DFT results

Q: What does ωB97M-V//ωB97X-D3(BJ) give for the gas-phase dissociation 1-C4F8⁻ → CF2CFCF2CF2⁻ + F (parent molecule: octafluoro-1-butene) (remark: not checked against measurements)?
A: The reaction energy for dissociation at 0 K is 3.76 eV.

Q: What does harmonic transition-state theory on RPBE//rev-vdW-DF2 give for HCHO_ad → CH2_ad + O_ad on RhSi(011) (MnP-type, Si-terminated, axes b < a < c)?
A: The decadic logarithm of the forward rate coefficient in s⁻¹ at 200 °C is 0.9, the decadic logarithm of the forward rate coefficient in s⁻¹ at 300 °C is 3.1, the decadic logarithm of the forward rate coefficient in s⁻¹ at 400 °C is 4.7, the log10 of the reverse reaction rate per site in s⁻¹ at unit coverages and 300 °C is 5.6 and the log10 of the probability of reaction per surface impingement from the gas at 300 °C is -6.4.

Q: What does transition-state theory on ωB97M-V//r2SCAN+rVV10 give for the reaction W(CO)6 → W(CO)5* + CO on amorphous Al2O3 with 7.2 OH per nm² (1.11 nm² cell, gas at 10 Pa) (remark: r2SCAN+rVV10 missed its lab check on sticking probabilities; includes a surface proton's move; one patch of a glass that a learned potential made; other bonds change too; the slab has a lower form)?
A: The log10 of the net rate per site in s⁻¹ at 150 °C, for this reaction in the absence of competing ones is -8.4, the log10 of the net rate per site in s⁻¹ at 250 °C, for this reaction in the absence of competing ones is -6.9, the log10 of the net rate per site in s⁻¹ at 350 °C, for this reaction in the absence of competing ones is -5.9 and the log10 of the net rate per site in s⁻¹ at 450 °C, for this reaction in the absence of competing ones is -5.1.

Task: estimate the PBEsol (partly with r2SCAN force constants) + T-matrix and Boltzmann transport result for Zr on C's site in 4H-SiC [P63mc] (4H polytype, quasi-cubic (k) C site, charge +1, 1 unpaired electron, Zr relaxed off the site, no free-carrier scattering, 1e20 defects/cm³, averaged over directions) (remark: the same calculation in r2SCAN missed its lab check on dopants that give free carriers; leaves out scattering by the defect's spin or reorientation; from a small supercell, whose images affect the defect strongly).
Answer: lattice thermal conductivity at 300 K with defect scattering from the mass difference only 168 W/m-K

Task: estimate the r2SCAN result for interstitial O in amorphous In-Zn oxide (In:Zn = 1:3) (at a site where it rests at charge 0 as a peroxide ion, with O bonded to Zn at 1.94 Å, Zn at 2.08 Å, Zn at 2.15 Å, and O bonded to Zn at 1.99 Å, Zn at 2.14 Å, Zn at 2.29 Å) (remark: a learned potential made the glass; not checked against measurements, and a related check on crystals missed; the RPA puts such levels lower in energy; one site in one model; includes a lasting rearrangement of the glass).
Answer: E_CBM - E(0/2-) 0.38 eV

Q: What does r2SCAN-D4/SMD//B3LYP-D4 give for the aqueous cleavage of the Si-N bond of Si(NH2)3-NH2 (a cluster model of silicon nitride) by HO2⁻ (keeping its O-O bond) (3 further explicit waters, etchant at 1 mol/L, associative path) (remark: this method missed its lab check)?
A: The Gibbs energy ΔG of the post-reactive complex relative to the reactants at infinite separation (25 °C) is -42.2 kJ mol⁻¹.

Task: estimate the r2SCAN on HSE06 geometries result for a pair made of a substitutional aluminum impurity and a substitutional sulfur impurity in silicon-I (charge 0, spin 1/2, about Cs symmetry, nucleus: Si with 3 Si at 2.32 Å, with the most spin) (remark: the isotropic part lacks core polarization).
Answer: ²⁹Si a_iso -167 MHz and axial component b of the ²⁹Si hyperfine tensor (A∥ = a + 2b) -40.8 MHz

Task: estimate the r2SCAN+rVV10 result for MoCl5 adsorbed on a full inhibitor layer of butylphosphonic acid (bound by BuPO3H2 + OH* → PC4H10O3* + H2O; 3.3 per nm²) on amorphous HfO2 with 6.7 OH/nm² (simulation cell cross-section 1.19 nm²) (remark: one patch of a glass that a learned potential made; the adsorbed precursor has a lower state, perhaps behind a barrier).
Answer: minimum Cl(molecule)–O(inhibitor) distance 3.07 Å, elevation of the precursor's Mo above the highest non-hydrogen atom of the undisturbed layer 1.5 Å and net Bader charge on the adsorbed molecule -0.01 e